* a C dangling bond (backed by three Si, a C adatom over a second-layer C) with added H near the interface of SiO2 on the polar faces of 4H-SiC, 0.4 Å into the amorphous SiO2 from interface 1, the Si face, (0001), of 4H-SiC against SiO2: HISS (remark: one site in one model; a metastable level in HSE06; a lower structure may be missing; the defect moves or rebonds away from this site; the same calculation in HSE06 missed its lab check) ε(+2/+1) − E_VBM, 4H-SiC 1.62 eV